r2SCAN+rVV10 run on Fm-3m Ca(111) on Fm-3m HfB12(111) finished: work of separation = 3.33 J/m², shortest distance across = 2.47 Å, contact potential = -2.53 eV
r2SCAN+rVV10 run on delafossite PtCoO₂(0001)/perovskite Ti₃AlC(111) interface, lattice match 4 finished: work of separation = 7.42 J/m², shortest distance across = 2.32 Å, contact potential = 0.746 eV
r2SCAN+rVV10 run on P4/nmm LaOF(100) on Ia-3 La2O3(110) finished: work of separation = 2.02 J/m², shortest distance across = 2.33 Å, interface dipole = 0.440 eV
r2SCAN+rVV10 run on hexagonal cadmium selenide (0001)B/rhombohedral SnSb₂Te₄(0001) interface, lattice match 2 finished: work of separation = 0.429 J/m², shortest distance across = 3.10 Å, interface dipole = 0.543 eV
r2SCAN+rVV10 run on P-6m2 WN(0001) on Fm-3m Li2Te(111) (remark: this method failed a lab check: work of separation) finished: work of separation = 1.16 J/m²
r2SCAN+rVV10 run on TiAl(101) on TiAl-ended Ti3AlC(001) (antiperovskite structure) finished: work of separation = 2.97 J/m², work of adhesion (at most twice the metal's surface energy) = 2.97 J/m², contact angle = 63.1 degrees, spacing = 2.30 Å
r2SCAN+rVV10 run on tetragonal HfSiS(001)/tetragonal zinc germanium arsenide (100) interface (remark: this method failed a lab check: work of separation) finished: work of separation = 0.256 J/m²
r2SCAN+rVV10 run on cubic sodium chloride (100)/orthorhombic scandium(III) selenide (001) interface, lattice match 2 finished: work of separation = 0.347 J/m², shortest distance across = 2.64 Å, interface dipole = -1.38 eV
r2SCAN+rVV10 run on Fm-3m ScSb(100) on Pm-3m BaSnO3(100), fit 2 (remark: this method failed a lab check: work of separation) finished: work of separation = 1.39 J/m²
r2SCAN+rVV10 run on perovskite gadolinium scandate (110)/rhombohedral manganese titanate (011̄2) interface finished: work of separation = 1.90 J/m², shortest distance across = 1.88 Å, interface dipole = -1.69 eV
r2SCAN+rVV10 run on trigonal tin disulfide (0001)/cubic beryllium selenide (110) interface, lattice match 2 finished: work of separation = 0.195 J/m², shortest distance across = 3.47 Å, interface dipole = 0.0322 eV
r2SCAN+rVV10 run on cubic strontium fluoride (110)/monoclinic zirconium trisulfide (001) interface, lattice match 2 finished: work of separation = 0.256 J/m², shortest distance across = 3.17 Å, interface dipole = -0.149 eV
r2SCAN+rVV10 run on Fm-3m Pd(100) on P-6m2 TaN(10-10) finished: work of separation = 2.61 J/m², shortest distance across = 2.04 Å, contact potential = -0.249 eV
r2SCAN+rVV10 run on P-4m2 HgCdTe2(001) [zincblende (100)] on P21/c HfO2(11-1) finished: work of separation = 0.369 J/m², shortest distance across = 2.44 Å, interface dipole = 0.0530 eV
r2SCAN+rVV10 run on zinc-blende zinc telluride (110)/trigonal tellurium(101̄0) interface, lattice match 2 finished: work of separation = 0.196 J/m², shortest distance across = 3.56 Å, interface dipole = -0.0611 eV
r2SCAN+rVV10 run on Fm-3m Au(111) on R-3c Al2O3(01-12) (remark: this method failed a lab check: work of separation) finished: work of separation = 0.884 J/m²